Simulation summary

r2SCAN with HSE06 band edges gives Ag on Ge's site in GeSi3 (P-4m2) (an ordered alloy, with the pure elements as reservoirs) (remark: not checked against measurements) a ΔHf (EF = E_VBM + Eg/2) of 2.70 eV and a stable charge state q at midgap EF of 0.00 e.
LAK on r2SCAN geometries gives an O atom (bonded to 1 In and 3 Zn; 2.97 Å from the defect) at an O vacancy holding one H (charge +1; as H on metal; the missing O was bonded to 2 In and 2 Zn; nearest metals In at 2.1 Å, Zn at 2.2 Å, Zn at 2.6 Å, In at 2.6 Å and Zn at 3.3 Å) in amorphous In-Zn-O with In:Zn = 2:1 (remark: such values missed their lab check; a learned potential made the glass) a ¹⁷O NMR quadrupolar coupling parameter C_Q of 0.75 MHz.
B2GP-PLYP-D3(BJ)//ωB97X-D3(BJ) gives the unimolecular decomposition of RhF3(g) to RhF2(g) and F(g) (remark: not checked against measurements) a D_0 of 2.46 eV.
PBE0-D3(BJ)/SMD//B3LYP-D4 gives Si–N bond cleavage in the silicon oxynitride cluster model Si(OSiH3)2(OH)-NHSiH3 by H3PO4 in aqueous solution (3 further explicit waters, etchant at 1 mol/L, associative path) (remark: this method missed its lab check) a relative Gibbs energy of the pre-reactive complex (25 °C, separated reactants as zero) of 20.4 kJ mol⁻¹, a relative Gibbs energy of TS1 (Si-O formation, 25 °C, separated reactants taken as zero) of 40.8 kJ mol⁻¹, a Gibbs energy of the addition intermediate at 25 °C measured from the isolated reactants of 10.0 kJ mol⁻¹, a Gibbs energy at 25 °C of the second transition state, where the silicon–nitrogen bond breaks, referenced to infinitely separated reactants of 17.2 kJ mol⁻¹ and a relative Gibbs energy of the post-reaction complex (25 °C, separated reactants as zero) of -36.2 kJ mol⁻¹.
rev-vdW-DF2 gives Pt substituting for one Ru atom at a depth of 2.1 Å in Al/Ru-terminated RuAl(110) (remark: this method missed its lab check on pure metals) a substitution energy E_sub (Pt on the Ru site, elemental solid reference states) of -1.29 eV and an energy of segregation from the corresponding site 4.2 Å deep to this site (negative if favorable) of 0.04 eV.
harmonic transition-state theory on r2SCAN+rVV10//rev-vdW-DF2 predicts that the reaction SiI2N(C(CH3)(NCH(CH3)2))(CH(CH3)2)* → SiIN(C(CH3)(NCH(CH3)2))(CH(CH3)2)* + I* on Ni/Si-terminated NiSi(111) (remark: the same calculation in rev-vdW-DF2 missed its lab check on barriers; the saddle has no imaginary mode on a rigid slab; close to its periodic image, so may depend on the cell's size) has a log10(kf/s⁻¹) at 200 °C of 12.2, a log10(kf/s⁻¹) at 300 °C of 12.2 and a log10(kf/s⁻¹) at 400 °C of 12.3.
ωB97M-V/SMD//B3LYP-D4 with no outer waters predicts that the aqueous conversion of [Au(C2O4)(H2O)]⁻ (linear, singlet, ligand bound by 1 carboxyl O) to [Au(C2HO4)(OH)]⁻ (linear, singlet, ligand bound by 1 carboxyl O, protonated at carboxyl O) (balanced by liquid water; ligand, in any protonation state: oxalate) (remark: not checked against measurements) has a Gibbs energy change under standard-state conditions at 25 °C of 5.4 kJ mol⁻¹.
ωB97M(2) with measured sublimation enthalpies gives the reaction Ru(CH2CHCHCH2)(PhEt)(g) + 11/2 O2(g) → Ru(s) + PhEt(g) + 4 CO2(g) + 3 H2O(g) (PhEt: ethylbenzene) (remark: the same calculation in ωB97M-V missed its lab check) a change in enthalpy on reaction, ΔH, at 298 K of -24.77 eV.